Computed values

r2SCAN with HSE06's shift gives Si0.86Mg0.14O1.24N0.413 glass (remark: a learned potential made the glass) a computed band gap energy by the Tauc method of 5.77 eV and a refractive index at 633 nm of 1.647.
r2SCAN with HSE06's shift predicts that 70.8TiO2-15.4HfO2-2.6La2O3-11.3TeO2 glass (mol%) (remark: a learned potential made the glass) has a computed band gap energy by the Tauc method of 3.88 eV and a refractive index at 633 nm of 2.304.
r2SCAN with HSE06's shift predicts that 50Ta2O5-30Bi2O3-20Nb2O5 glass (mol%) (remark: a learned potential made the glass) has a computed band gap energy by the Tauc method of 3.99 eV and a refractive index at 633 nm of 2.237.
r2SCAN with HSE06's shift gives 64Bi2O3-36Ga2O3 glass (mol%) (remark: a learned potential made the glass) a computed band gap energy by the Tauc method of 3.31 eV and a refractive index at 633 nm of 2.246.
r2SCAN with HSE06's shift gives Sb41Te59 glass (remark: a learned potential made the glass; this method failed a lab check: Tauc gap, between like materials) a computed band gap energy by the Tauc method of 0.662 eV.
r2SCAN with HSE06's shift predicts that Ge26Te45S29 glass (remark: a learned potential made the glass; this method failed a lab check: Tauc gap, between like materials) has a computed band gap energy by the Tauc method of 0.795 eV.
r2SCAN with HSE06's shift gives amorphous As45Ge5Te30Se20 (remark: a learned potential made the glass; this method failed a lab check: Tauc gap, between like materials) a computed band gap energy by the Tauc method of 1.00 eV.
r2SCAN with HSE06's shift gives amorphous Hf37Ta34Zr29 oxide (remark: a learned potential made the glass) a computed band gap energy by the Tauc method of 4.91 eV and a refractive index at 633 nm of 2.115.
r2SCAN with HSE06's shift predicts that amorphous Ge32Te43Se25 (remark: a learned potential made the glass; this method failed a lab check: Tauc gap, between like materials) has a computed band gap energy by the Tauc method of 0.746 eV.
r2SCAN with HSE06's shift predicts that 73.4TiO2-26.6Bi2O3 glass (mol%) (remark: a learned potential made the glass) has a computed band gap energy by the Tauc method of 3.71 eV and a refractive index at 633 nm of 2.407.
r2SCAN with HSE06's shift gives 52.9ZrO2-41.3TiO2-5.8Bi2O3 glass (mol%) (remark: a learned potential made the glass) a computed band gap energy by the Tauc method of 4.14 eV and a refractive index at 633 nm of 2.300.
r2SCAN with HSE06's shift gives 83SnO2-8.8Ga2O3-8.2In2O3 glass (mol%) (remark: a learned potential made the glass) a computed band gap energy by the Tauc method of 2.29 eV and a refractive index at 633 nm of 2.066.
r2SCAN with HSE06's shift gives 46.7B2O3-20Y2O3-33.3SiO2 glass (mol%) (remark: a learned potential made the glass) a computed band gap energy by the Tauc method of 6.75 eV and a refractive index at 633 nm of 1.656.
r2SCAN with HSE06's shift gives Si0.66Al0.23B0.11O1.331N0.333 glass (remark: a learned potential made the glass) a computed band gap energy by the Tauc method of 5.93 eV and a refractive index at 633 nm of 1.613.
r2SCAN with HSE06's shift predicts that amorphous Si49Al34Mg17 oxide (remark: a learned potential made the glass) has a computed band gap energy by the Tauc method of 6.19 eV and a refractive index at 633 nm of 1.569.
r2SCAN with HSE06's shift gives 54.1PbO-8.1Bi2O3-37.8TeO2 glass (mol%) (remark: a learned potential made the glass) a computed band gap energy by the Tauc method of 3.26 eV and a refractive index at 633 nm of 2.246.
r2SCAN with HSE06's shift gives amorphous Al50Si28Y12B10 oxynitride with 30% N (remark: a learned potential made the glass) a computed band gap energy by the Tauc method of 4.86 eV and a refractive index at 633 nm of 1.780.
r2SCAN with HSE06's shift predicts that amorphous Si50Ta50 oxide (remark: a learned potential made the glass) has a computed band gap energy by the Tauc method of 5.07 eV and a refractive index at 633 nm of 1.780.
r2SCAN with HSE06's shift gives amorphous Si64B21P15 oxide (remark: a learned potential made the glass) a computed band gap energy by the Tauc method of 8.04 eV and a refractive index at 633 nm of 1.467.
r2SCAN with HSE06's shift predicts that 87.6SiO2-6.7B2O3-5.6Al2O3 glass (mol%) (remark: a learned potential made the glass) has a computed band gap energy by the Tauc method of 7.69 eV and a refractive index at 633 nm of 1.473.
r2SCAN with HSE06's shift predicts that 66.7SiO2-29.3B2O3-4Na2O glass (mol%) (remark: a learned potential made the glass) has a computed band gap energy by the Tauc method of 7.78 eV and a refractive index at 633 nm of 1.478.
r2SCAN with HSE06's shift gives 66.7SiO2-20K2O-8.7B2O3-4.7Na2O glass (mol%) (remark: a learned potential made the glass) a computed band gap energy by the Tauc method of 5.98 eV and a refractive index at 633 nm of 1.479.
r2SCAN with HSE06's shift predicts that 43.9Bi2O3-41.7PbO-14.4TiO2 glass (mol%) (remark: a learned potential made the glass) has a computed band gap energy by the Tauc method of 2.96 eV and a refractive index at 633 nm of 2.336.
r2SCAN with HSE06's shift predicts that amorphous Si65B27Al8 oxide (remark: a learned potential made the glass) has a computed band gap energy by the Tauc method of 7.76 eV and a refractive index at 633 nm of 1.461.